[PET-OMat-S (machine-learned potential)] Pd3Ga7 (Im-3m): formation energy per atom = -0.41 eV per atom
[LDA] ordered MgSn0.5Ge0.5O3 (R3): formation energy per atom = -2.52 eV per atom
[PBE+D3(BJ)] GaBP2 (I212121) (remark: doubtful: it includes the strain energy of another functional's geometry): formation energy per atom = -0.29 eV per atom
[GGA-PBEsol] ordered Cd0.2Mg0.8Se (I-4m2): formation energy per atom = -1.08 eV per atom
[GGA-PBE] AgCu3Ni2Sn2 (Pm) (remark: doubtful: it includes the strain energy of another functional's geometry): formation energy per atom = 0.00 eV per atom
[LDA] RuWCrN3 (P3m1) (remark: doubtful: it includes the strain energy of another functional's geometry): formation energy per atom = -0.37 eV per atom
[rSCAN] CoCuSi2 (Pmn21) (remark: doubtful: it includes the strain energy of another functional's geometry): formation energy per atom = -0.12 eV per atom
[PET-OMat-S (machine-learned potential)] HfNbAlC (P-3m1): formation energy per atom = -0.63 eV per atom